First-principles data

[r²SCAN ΔSCF on HSE06 geometries] orthorhombic Hf₀.₅Zr₀.₅O₂(100)/amorphous SiO₂ stack, Zr atom (bonded to 6 O at 2.02 to 2.52 Å and 1 F at 2.12 Å; bonded to the added F; 1.4 Å into the orthorhombic Hf0.5Zr0.5O2 from the interface) at an O vacancy with added F (charge +1; 0.4 Å into the orthorhombic Hf0.5Zr0.5O2 from the interface) in a stack (remark: atoms' shifts narrowly missed their lab check; one small model of the interface; the alloy is an ordered stand-in): core-level Zr 3d binding-energy shift (relative to the same atom without the defect) = 0.44 eV